Calculated properties

Q: What does MACE-MPA-0 (machine-learned potential) give for CaHfSi2 (010) [#38] (6.0 Å slab)?
A: The surface energy is 1.36 J/m2.

Task: estimate the GGA-PBEsol result for NbSi8TaW2 (010) [#35] (12.0 Å slab).
Answer: surface energy 2.43 J/m2

Task: estimate the GGA-PBEsol result for AlAs3Ga2 (010) [#44] (6.0 Å slab).
Answer: surface energy 0.72 J/m2

Task: estimate the PET-OMat-S+D3(BJ) (machine-learned potential) result for the (11-20) surface of InGaSbAs [R3m] (10.8 Å film).
Answer: surface energy 0.66 J/m2

Q: What does MACE-MPA-0 (machine-learned potential) give for KNiS2 (001) [#15] (7.6 Å slab)?
A: The surface energy is 0.35 J/m2.

Task: estimate the GGA-PBEsol result for zinc-blende AlP (110) [#216] (9.7 Å slab) (remark: doubtful: it includes the strain energy of another functional's geometry).
Answer: surface energy 1.00 J/m2

Q: What does GGA-PBEsol give for the (100) surface of CePt2Si2 [P4/nmm] (8.4 Å film)?
A: The surface energy is 1.57 J/m2.

Task: estimate the GGA-PBE result for N3Ta2Zr (10-10) [#189] (13.7 Å slab).
Answer: surface energy 2.78 J/m2

Q: What does EAM (force field) give for the (0001) surface of 4H-Ag [P63/mmc] (11.7 Å film)?
A: The surface energy is 0.86 J/m2.
When Ag (Fm-3m) is measured, the mean surface energy is 1.13 J/m².

Q: What does PET-OMat-S (machine-learned potential) give for the (100) surface of Ga3AsSb2 [I-4m2] (8.5 Å film)?
A: The surface energy is 0.45 J/m2.

Task: estimate the GGA-PBE result for 2H-AlN (10-10) (8.1 Å slab).
Answer: surface energy 2.11 J/m2

Task: estimate the PBE+D3(BJ) result for the (10-10) surface of wurtzite CdS [P63mc] (14.3 Å film).
Answer: surface energy 0.54 J/m2